DFT results

r²SCAN + SOC predicts that holes in the valence band of GeSb₂Se₄ (R3̄m, No. 166) (remark: The undoped crystal's own electrons and holes change the coefficient by 10 μV/K or more up to 10¹⁹ per cm³ at 600 K and up to 10¹⁹ at 900 K, and the second set's often at heavier doping and lower temperature too. Those values hang on the gap, and on giving electrons and holes the same relaxation time. r2SCAN usually makes a gap too narrow. HSE06 gives these bands a gap of 0.30 eV) has a Seebeck coefficient at 900 K (doping 1e+18 per cm³) of 54 μV/K, a Seebeck coefficient at 900 K (doping 1e+19 per cm³) of 207 μV/K, a Seebeck coefficient at 900 K (doping 1e+20 per cm³) of 253 μV/K and a Seebeck coefficient at 900 K (doping 1e+21 per cm³) of 111 μV/K.

r²SCAN+U gives La4FeGa3O12 (P-1) (at 300 K) a frequency below which heat is carried (50%) of 55 cm-1 and a frequency below which heat is carried (90%) of 258 cm-1.

r²SCAN + SOC predicts that holes in GaGeO3 (P-31m) has a highest power factor over relaxation time (with a coefficient of at least 100 microvolt per K, 300 K) of 16 ×10¹⁰ W/(m K² s).

r²SCAN + SOC gives holes in Cs5Nb2S4Cl9 (Immm) a Seebeck coefficient at 300 K (doping 1e+18 per cm³) of 666 μV/K, a Seebeck coefficient at 300 K (doping 1e+19 per cm³) of 467 μV/K, a Seebeck coefficient at 300 K (doping 1e+20 per cm³) of 266 μV/K and a Seebeck coefficient at 300 K (doping 1e+21 per cm³) of 47 μV/K.

r²SCAN + SOC gives holes in Gd2S3-type Y2O3 (Pnma) a Seebeck coefficient at 900 K (doping 1e+18 per cm³) of 846 μV/K, a Seebeck coefficient at 900 K (doping 1e+19 per cm³) of 647 μV/K, a Seebeck coefficient at 900 K (doping 1e+20 per cm³) of 449 μV/K and a Seebeck coefficient at 900 K (doping 1e+21 per cm³) of 250 μV/K.

r²SCAN + SOC predicts that AlInCu₂Te₄ (I4̄, No. 82) (remark: The undoped crystal's own electrons and holes change the coefficient by 10 μV/K or more up to 10¹⁸ per cm³ at 900 K, and the second set's often at heavier doping and lower temperature too. Those values hang on the gap, and on giving electrons and holes the same relaxation time. r2SCAN usually makes a gap too narrow. HSE06 gives these bands a gap of 1.34 eV) has a undoped conductivity over relaxation time (a, 600 K) of 0.0015 ×10¹⁸ per Ω m s, a undoped conductivity over relaxation time (a, 900 K) of 0.045 ×10¹⁸ per Ω m s, a undoped conductivity over relaxation time (c, 600 K) of 0.0012 ×10¹⁸ per Ω m s and a undoped conductivity over relaxation time (c, 900 K) of 0.035 ×10¹⁸ per Ω m s.

r²SCAN+U predicts that InCoF₅ (C2/c, No. 15) has a mean on site force constant (Co) of 222 N/m, a mean on site force constant (In) of 311 N/m and a mean on site force constant (F) of 121 N/m.

DFT (r2SCAN) predicts that calcium-ferrite-type Ga₂CaO₄ (remark: without LO-TO splitting) has a top optical phonon of 679 cm-1.

DFT (r2SCAN) gives HfZrO4 (P-4m2) an electronic permittivity of 4.90, an ionic permittivity of 70.0, a refractive index of 2.21, a birefringence of 0.121, a reflectance below the gap of 0.143 and an electronic polarisability of 9.07 Å³ per formula unit.

DFT (r2SCAN) predicts that RuMg₂Na₂H₈ (Pbam, No. 55) has a rms displacement along one axis at 298 K (Na) of 0.141 Å, a rms displacement along one axis at 298 K (Mg) of 0.099 Å, a rms displacement along one axis at 298 K (Ru) of 0.079 Å and a rms displacement along one axis at 298 K (H) of 0.176 Å.

r²SCAN+rVV10 predicts that MoW₇Se₁₆ (P6̄m2, No. 187) has a rms displacement along one axis at 0 K (W) of 0.027 Å, a rms displacement along one axis at 0 K (Mo) of 0.031 Å and a rms displacement along one axis at 0 K (Se) of 0.036 Å.

DFT (r2SCAN) predicts that HgCu₂GeSe₂S₂ (Fmm2, No. 42) (T = 300 K) has a frequency below which heat is carried in 100 nm grains (50%) of 44 cm-1 and a frequency below which heat is carried in 100 nm grains (90%) of 102 cm-1.